First-principles data

ωB97M-V//ωB97X-D3(BJ) gives gaseous CrCp (name: (cyclopentadienyl)chromium) a change in the cation's energy on relaxing from the neutral's geometry of -0.15 eV and a change in the anion's energy on relaxing from the neutral's geometry of -0.04 eV.
ωB97M-V//ωB97X-D3(BJ) predicts that gaseous RuMeCl2 (name: dichloro(methyl)ruthenium) (remark: a ground state's spin is unsure) has a change in the cation's energy on relaxing from the neutral's geometry of -0.16 eV.
ωB97M-V//ωB97X-D3(BJ) gives gaseous WF5(OEt) (name: ethoxopentafluorotungsten) (remark: the ion is at best metastable) a change in the cation's energy on relaxing from the neutral's geometry of -1.39 eV.
ωB97M-V//ωB97X-D3(BJ) predicts that gaseous Ta(NtBu)F (name: (tert-butylimido)fluorotantalum) (remark: spin-contaminated) has a change in the cation's energy on relaxing from the neutral's geometry of -0.16 eV and a change in the anion's energy on relaxing from the neutral's geometry of -0.31 eV.
ωB97M-V//ωB97X-D3(BJ) predicts that gaseous SeF (name: selenium monofluoride) has a change in the cation's energy on relaxing from the neutral's geometry of -0.11 eV and a change in the anion's energy on relaxing from the neutral's geometry of -0.13 eV.
ωB97M-V//ωB97X-D3(BJ) predicts that gaseous SeO2F (name: fluorodioxoselenium) (remark: spin-contaminated) has a change in the cation's energy on relaxing from the neutral's geometry (the cation is rearranged) of -1.32 eV.
ωB97M-V//ωB97X-D3(BJ) gives gaseous Zn(NEt2) (name: (diethylamido)zinc) (remark: the ion is at best metastable) a change in the cation's energy on relaxing from the neutral's geometry of -0.21 eV.
ωB97M-V//ωB97X-D3(BJ) gives gaseous Sn(vinyl)4 (name: tetravinyltin) a change in the cation's energy on relaxing from the neutral's geometry of -0.79 eV.
ωB97M-V//ωB97X-D3(BJ) predicts that gaseous Ta(NEt2) (name: (diethylamido)tantalum) (remark: a ground state's spin is unsure; not a one-electron transition, so may not be a spectrum's first strong band) has a change in the cation's energy on relaxing from the neutral's geometry (the cation is rearranged) of -0.21 eV.
ωB97M-V//ωB97X-D3(BJ) predicts that gaseous AsO(OH)2 (name: dihydroxooxoarsenic) (remark: spin-contaminated) has a change in the cation's energy on relaxing from the neutral's geometry of -1.37 eV.
ωB97M-V//ωB97X-D3(BJ) gives gaseous Te(SH) (name: (sulfanyl)tellurium) (remark: a ground state's spin is unsure) a change in the cation's energy on relaxing from the neutral's geometry of -0.01 eV.
ωB97M-V//ωB97X-D3(BJ) predicts that gaseous TaOF2 (name: difluorooxotantalum) has a change in the cation's energy on relaxing from the neutral's geometry of -0.50 eV and a change in the anion's energy on relaxing from the neutral's geometry of -0.02 eV.
ωB97M-V//ωB97X-D3(BJ) gives gaseous VO(OiPr) (name: isopropoxooxovanadium) a change in the cation's energy on relaxing from the neutral's geometry of -0.77 eV and a change in the anion's energy on relaxing from the neutral's geometry of -0.15 eV.
ωB97M-V//ωB97X-D3(BJ) predicts that gaseous Pt(CO)3(PH3) (name: tricarbonyl(phosphine)platinum) has a change in the cation's energy on relaxing from the neutral's geometry of -0.81 eV.
ωB97M-V//ωB97X-D3(BJ) gives gaseous SiEtCl (name: chloro(ethyl)silicon) a change in the cation's energy on relaxing from the neutral's geometry of -0.40 eV and a change in the anion's energy on relaxing from the neutral's geometry of -0.20 eV.
ωB97M-V//ωB97X-D3(BJ) predicts that gaseous SbF (name: antimony monofluoride) has a change in the cation's energy on relaxing from the neutral's geometry of -0.07 eV and a change in the anion's energy on relaxing from the neutral's geometry of -0.07 eV.
ωB97M-V//ωB97X-D3(BJ) predicts that gaseous Sn(OtBu) (name: (tert-butoxo)tin) has a change in the cation's energy on relaxing from the neutral's geometry of -0.25 eV and a change in the anion's energy on relaxing from the neutral's geometry of -0.14 eV.
ωB97M-V//ωB97X-D3(BJ) gives gaseous BCl3(py) (name: trichloro(pyridine)boron) a change in the cation's energy on relaxing from the neutral's geometry of -0.58 eV and a change in the anion's energy on relaxing from the neutral's geometry of -0.33 eV.
ωB97M-V//ωB97X-D3(BJ) gives gaseous Mg(SH)2 (name: bis(sulfanyl)magnesium) a change in the cation's energy on relaxing from the neutral's geometry of -0.40 eV and a change in the anion's energy on relaxing from the neutral's geometry of -0.54 eV.
ωB97M-V//ωB97X-D3(BJ) gives gaseous CBr2I (name: dibromoiodomethyl radical) a change in the cation's energy on relaxing from the neutral's geometry of -0.22 eV and a change in the anion's energy on relaxing from the neutral's geometry of -1.11 eV.
ωB97M-V//ωB97X-D3(BJ) gives gaseous Co(MeCp)(CO) (name: carbonyl(methylcyclopentadienyl)cobalt) (remark: a ground state's spin is unsure) a change in the cation's energy on relaxing from the neutral's geometry of -0.28 eV.
ωB97M-V//ωB97X-D3(BJ) gives gaseous SiCl3(NiPr2) (name: trichloro(diisopropylamino)silane) a change in the cation's energy on relaxing from the neutral's geometry of -0.47 eV.
ωB97M-V//ωB97X-D3(BJ) predicts that gaseous AsCl2(NHtBu) (name: (tert-butylamino)dichloroarsine) (remark: the ion is at best metastable) has a change in the cation's energy on relaxing from the neutral's geometry of -0.64 eV.
ωB97M-V//ωB97X-D3(BJ) predicts that gaseous ZrCl2(OiPr) (name: dichloro(isopropoxo)zirconium) has a change in the cation's energy on relaxing from the neutral's geometry of -0.27 eV and a change in the anion's energy on relaxing from the neutral's geometry of -0.08 eV.
ωB97M-V//ωB97X-D3(BJ) gives gaseous ZnCl2(NMe3) (name: dichloro(trimethylamine)zinc) a change in the cation's energy on relaxing from the neutral's geometry (the cation is in loosely held pieces) of -1.59 eV.
ωB97M-V//ωB97X-D3(BJ) gives gaseous ZrI (name: zirconium monoiodide) (remark: a ground state's spin is unsure) a change in the cation's energy on relaxing from the neutral's geometry of -0.05 eV and a change in the anion's energy on relaxing from the neutral's geometry of -0.10 eV.
ωB97M-V//ωB97X-D3(BJ) predicts that gaseous Ni(O2CH) (name: (formato)nickel) has a change in the cation's energy on relaxing from the neutral's geometry of -0.17 eV.
ωB97M-V//ωB97X-D3(BJ) gives gaseous ScCl3(PH3) (name: trichloro(phosphine)scandium) a change in the cation's energy on relaxing from the neutral's geometry of -1.09 eV and a change in the anion's energy on relaxing from the neutral's geometry of -0.67 eV.
ωB97M-V//ωB97X-D3(BJ) gives gaseous HfBr2 (name: hafnium dibromide) (remark: spin-contaminated) a change in the cation's energy on relaxing from the neutral's geometry of -0.55 eV and a change in the anion's energy on relaxing from the neutral's geometry of -0.08 eV.
ωB97M-V//ωB97X-D3(BJ) predicts that gaseous AlCl(NMe3) (name: chloro(trimethylamine)aluminium) has a change in the cation's energy on relaxing from the neutral's geometry of -0.49 eV.
ωB97M-V//ωB97X-D3(BJ) gives gaseous GeHMe (name: hydrido(methyl)germanium) a change in the cation's energy on relaxing from the neutral's geometry of -0.41 eV and a change in the anion's energy on relaxing from the neutral's geometry of -0.05 eV.
ωB97M-V//ωB97X-D3(BJ) predicts that gaseous GeO2 (name: germanium dioxide) has a change in the cation's energy on relaxing from the neutral's geometry of -0.16 eV and a change in the anion's energy on relaxing from the neutral's geometry of -0.94 eV.